Computed values

Formula & Space group & Theory & Remark & Formation energy [eV/atom] \\
\hline
Sn3Pb3S4Se2 & P3m1, no. 156 & DFT (r2SCAN) & - & -0.55 \\
AgLiPd2Hf2 & Amm2, no. 38 & DFT (r2SCAN) & - & -0.42 \\
GeMo2SiSb2 & P-4m2, no. 115 & PET-OMat-S (machine-learned potential) & - & -0.05 \\
Co2Ge2Si & P-3m1, no. 164 & MS2 & - & -0.19 \\
lanthanum hafnate & C2/m, no. 12 & hybrid DFT (HSE06) & - & -3.65 \\
Na2InAlS4 & I-4 & PBEsol+D3(BJ) & doubtful: it relaxed to a cell whose proportions differ from the given one's by over 8% & -1.13 \\
Ta2CN & P-3m1, no. 164 & OFR2 & - & -0.72 \\
AuSrSb & P-6m2, no. 187 & DFT (PBEsol) & - & -0.88 \\
GaIn4Sb5 & R3m, no. 160 & TM & doubtful: the cell isn't fully relaxed & -0.02 \\
GaAl3O4 & P1, no. 1 & vdW-DF2 & - & -2.62 \\
Ga5InP6 & P31m, no. 157 & DFT-LDA & doubtful: it includes the strain energy of another functional's geometry & -0.37 \\
NiPdBr6 & R-3, no. 148 & mBEEF & not the ground state; doubtful: it includes the strain energy of another functional's geometry & -0.40 \\
Fe3Ti2Y & P4/mmm, no. 123 & hybrid DFT (HSE06) & - & 0.31 \\
Zn2AgTa & P4mm, no. 99 & r²SCAN+SOC & - & 0.05 \\
CsK4H5 & C2/m & DFT (PBEsol) & - & -0.20 \\
VAlCs2Te4 & C2, no. 5 & DFT (r2SCAN) & - & -0.94 \\